Computed values

r2SCAN+rVV10 predicts that Pd on Mg's site in MgZnSe2 (P-4m2) (an ordered alloy) has a distance between Pd and its nearest neighbor Se in the 0 charge state of 2.53 Å, a displacement of Pd from the lattice site in charge state 0 of 0.05 Å, a distance between Pd and its nearest neighbor Se in the -1 charge state of 2.52 Å, a displacement of Pd from the lattice site in charge state -1 of 0.06 Å, a distance between Pd and its nearest neighbor Se in the -2 charge state of 2.44 Å and a displacement of Pd from the lattice site in charge state -2 of 0.61 Å.